- initially clean amorphous InGaZnO₄ with 1.7 O atoms per nm² replaced by S, 1.16 nm² cell: r2SCAN+rVV10 (remark: one patch of a glass that a learned potential made) mean Bader charge before the modification (surface Zn bonded to 1 S of the added atoms) 1.30 e, mean Bader charge after the modification (surface Zn bonded to 1 S of the added atoms) 1.17 e, mean length of the intact back bonds to O before the modification (surface Zn bonded to 1 S of the added atoms) 1.970 Å, mean length of the intact back bonds to O after the modification (surface Zn bonded to 1 S of the added atoms) 1.970 Å
- interstitial O in amorphous Ga-Zn oxide (Ga:Zn = 1:5), at a site where it rests at charge 0 as a peroxide ion, with O bonded to Zn at 1.93 Å, Zn at 1.95 Å, and O bonded to Zn at 1.95 Å, Ga at 1.98 Å: HISS (remark: a learned potential made the glass; not checked against measurements, and a related check on crystals missed; a single hole may be bound too weakly; one site in one model) transition level below conduction band (0/-1) 0.75 eV, transition level below conduction band (-1/-2) 2.22 eV, transition level above valence band (0/-1) 2.64 eV, transition level above valence band (-1/-2) 1.16 eV
- β-phase ZrF₄(100) with a single added ZrF₄ unit, reaction ZrCl* + 3 F* → ZrF3Cl(g) at the added Zr atom (originally bonded to 6 F), 1.54 nm² cell: r2SCAN+rVV10 (remark: not checked against measurements) desorption energy of the etch product 1.96 eV
- capacitor at V = 0 (film: wurtzite Al₀.₆₇Sc₀.₃₃N (0001), both electrodes: TiN (111) with Ti termination), 8 cation planes thick, ordered alloy with zigzag chains of the rarer cation, rock-salt TiN strained to fit the film, abrupt single-domain model, with 1/3 N removed for each outermost cation at its top interface, polarized toward the top interface: RPBE on r2SCAN+rVV10 geometries (remark: the same calculation in HSE06 missed its lab check; the electrode is strained by up to 5.6%) electron barrier (interface that the polarization points away from) 0.54 eV, electron barrier (interface that the polarization points toward) 0.51 eV, hole barrier (interface that the polarization points away from) 2.40 eV, hole barrier (interface that the polarization points toward) 2.43 eV
- amorphous Ta₂O₅ with 4.7×10¹⁴ OH/cm², reaction [C2H5O]* + Hf(NMe2)4 → NMe2* + [C2H5O]Hf(NMe2)3 (Hf(NMe2)4 = tetrakis(dimethylamido)hafnium) at a full inhibitor layer of ethanol (bound by EtOH + OH* → C2H5O* + H2O; 4.7 per nm²), 1.27 nm² cell, gas at 10 Pa: transition-state theory on HSE06-D3(BJ)//r2SCAN+rVV10 (remark: not checked against measurements; from a constrained structure, not a true saddle; in the adsorbed product the ligand only bridges to the surface; one patch of a glass that a learned potential made; the products lie above the transition state; the slab has a lower form; with estimated vibrations) log10 of the net rate per site in s⁻¹, ignoring competing reactions (150 °C) -6.2, log10 of the net rate per site in s⁻¹, ignoring competing reactions (250 °C) -6.3, log10 of the net rate per site in s⁻¹, ignoring competing reactions (350 °C) -6.4
- Cl-covered Cu(111) at a coverage of 6.1 Cl atoms/nm², starting from the clean surface, 0.66 nm² cell: r2SCAN+rVV10 (remark: from a provisional projection) mean ICOHP of the intact back bonds to Cu before the modification (surface Cu bonded to 1 Cl of the added atoms) -0.86 eV, mean ICOHP of the intact back bonds to Cu after the modification (surface Cu bonded to 1 Cl of the added atoms) -0.81 eV
- the gas-phase silylation WBr5 + Si2H6 → W(SiH3)Br4 + SiH3Br: PBE0-D3(BJ)//ωB97X-D3(BJ) (remark: not checked against measurements; strong spin-orbit coupling is left out) activation enthalpy at 298 K (from separated reactants, doublet path) 99.5 kJ/mol
- methylated a-SiO₂ slab modeling SiOCH, bearing 2.8 Si-CH₃ groups and 1.4 OH groups per nm², TiBr4 adsorbed, 1.45 nm² cell, gas at 10 Pa: transition-state theory on rev-vdW-DF2//r2SCAN+rVV10 (remark: not checked against measurements; one patch of a glass that a learned potential made; the slab may have a lower form) log10 of the equilibrium fractional coverage by the intact molecule, ignoring reactions (250 °C) -10.4
- zinc-blende boron monophosphide, ruthenium substituting for boron (RuB), charge +1, no free-carrier scattering, 1e20 defects/cm³: PBEsol (partly with r2SCAN force constants) + T-matrix and Boltzmann transport (remark: the same calculation in r2SCAN missed its lab check on dopants that give free carriers; from a small supercell, whose images affect the defect strongly) reduction of the lattice thermal conductivity at 300 K 70 %, added thermal resistivity at 300 K 4.6 m K/kW
- Ru(0001) (clean surface), tetrakis(dimethylamido)hafnium adsorbed on a full inhibitor layer of trimethylamine (bound by NMe3 → C3H8N* + ½ H2; 3.2 per nm²), 1.57 nm² cell: optB88-vdW//r2SCAN+rVV10 (remark: not checked against measurements) molecular adsorption energy (negative if bound) -0.95 eV
- the aqueous equilibrium [NbO(OH)4(H2O)]⁻ ⇌ [NbO2(OH)3]²⁻ + H2O + H⁺: ωB97M-V/C-PCM//B3LYP-D4 with no outer waters and a literature proton hydration energy (remark: the same calculation in ωB97M-V/SMD missed its lab check) pKa at 25 °C 19.3
- Ta (Im-3m), Mo migration by the vacancy mechanism, path: the lowest for long-range travel, on Ta's site, paired with a vacancy of Ta: PBEsol migration barrier 1.29 eV
- gas-phase reaction SiF3N(CH3)2 → CH3NCH2 + SiHF3: ωB97M(2)//PBE0-D3(BJ) (remark: not checked against measurements) reaction enthalpy at 298 K 167.7 kJ/mol
- gaseous ZnMe2(NMe3), name: dimethyl(trimethylamine)zinc: binary-encounter-Bethe (BEB) theory on Hartree-Fock orbitals with an ωB97M-V threshold (remark: not checked against measurements) total electron-impact ionization cross section at 70 eV 19.2 Å², total electron-impact ionization cross section at 100 eV 18.9 Å², total electron-impact ionization cross section at 200 eV 15.4 Å², total electron-impact ionization cross section at 500 eV 9.35 Å², total electron-impact ionization cross section at 1000 eV 5.79 Å²
- charge-compensated Al-doped tetragonal HfO₂ (P42/nmc) with Al on 6.25% of cation sites and vacancies on 1.56% of O sites, clamped to the polar phase's (111) plane at +1% biaxial strain, in its own lowest orientation, one quasi-random Hf30Al2O63 cell: r2SCAN+rVV10 (remark: this method missed its lab check; the tetragonal cell is distorted, and is tetragonal only on average) mean static permittivity (at fixed strain) 31.1, static permittivity normal to the film (at fixed strain, with its fourfold axis at about 55° to the film's normal) 28.9, lowest principal static permittivity (at fixed strain) 20.1, middle principal static permittivity (at fixed strain) 33.7, highest principal static permittivity (at fixed strain) 39.4
- perovskite SrTiO3 with 1 Ga for Ti and 1 interstitial H in 8 formula units, lowest arrangement found, stress-free, space group Pm, pseudocubic axes a ≤ b ≤ c: PBEsol on r2SCAN+rVV10 geometries (remark: not checked against measurements; its symmetry isn't settled) mean Born effective charge of Sr along a 2.53 e, mean Born effective charge of Sr along b 2.56 e, mean Born effective charge of Sr along c 2.56 e, mean Born effective charge of Ti along a 6.81 e, mean Born effective charge of Ti along b 6.46 e, mean Born effective charge of Ti along c 6.91 e
- 4H-carborundum (P6₃mc), tungsten interstitial defect (Wᵢ), 4H polytype, charge +3, spin 1/2, about Cs symmetry, nucleus: Si with 3 C at 1.75 to 1.91 Å and 1 W at 2.25 Å, 2.25 Å from the atom with the most spin: DD-PBE0 on HSE06 geometries (remark: the isotropic part lacks core polarization) isotropic ²⁹Si hyperfine coupling a 6.50 MHz, axial ²⁹Si hyperfine coupling b (A∥ = a + 2b) 0.92 MHz
- β-ZrF4(100) with one added ZrF4 unit, reaction Zr(CH3)* + F* + Al(CH3)3(g) → Zr(CH3)2* + AlF(CH3)2(g) at the added Zr atom (originally bonded to 6 F), 1.54 nm² cell: HSE06-D3(BJ)//r2SCAN+rVV10 (remark: not checked against measurements) reaction energy of the ligand's uptake 0.41 eV
- gas-phase reaction [MgBr2]2 → 2 MgBr2: r2SCAN-D4//PBE0-D3(BJ) (remark: not checked against measurements) dissociation enthalpy at 298 K 160.2 kJ/mol
- β-trisilicon tetranitride, antimony substituting for nitrogen (SbN), charge -1, spin 1/2, on the N site with 3 Si at a mean 1.74 Å, about Cs symmetry, nucleus: Si with 3 N at 1.76 to 1.83 Å and 1 Sb at 2.36 Å, with the most spin: PBEsol on HSE06 geometries (remark: this charge is never the stable one) net spin on the atom (in its Voronoi cell) 0.310 electrons
- the reaction Cu(P(CH3)3)(acac)(g) + 3/2 [AlI3]2(g) + 7/2 H2(g) → CuAl2(s) + Al(acac)I2(g) + P(CH3)3(g) + 7 HI(g), acac: acetylacetonate: ωB97M-V with measured sublimation enthalpies and rev-vdW-DF2's formation energy of the solid (remark: this method missed its lab check) reaction enthalpy at 298 K 5.07 eV
- wurtzite gallium mononitride, yttrium substituting for gallium (YGa), neutral, 1e20 defects/cm³, averaged over directions: HSE06 (partly with r2SCAN force constants) + T-matrix and Boltzmann transport (remark: the same calculation in r2SCAN missed its lab check; from a small supercell, whose images affect the defect strongly) reduction of the lattice thermal conductivity at 300 K 47 %, added thermal resistivity at 300 K 3.8 m K/kW
- the gas-phase dissociative ionization e⁻ + LaCl2(NCO) → LaCl(NCO) + Cl⁺ + 2 e⁻: r2SCAN-D4//ωB97X-D3(BJ) (remark: not checked against measurements) thermochemical threshold energy at 0 K 18.30 eV
- AlB2-type MgB2 (P6/mmm), r2SCAN structure: PBEsol + Boltzmann transport with a constant relaxation time (remark: the same calculation in r2SCAN missed its lab check on Hall coefficients for a constant mean free path) ordinary weak-field Hall coefficient at 295 K (negative if electron-like) (field along a) -0.681 ×10⁻¹⁰ m³/C, ordinary weak-field Hall coefficient at 295 K (negative if electron-like) (field along c) 2.09 ×10⁻¹⁰ m³/C, ordinary weak-field Hall coefficient at 295 K (negative if electron-like) (averaged over directions) 0.242 ×10⁻¹⁰ m³/C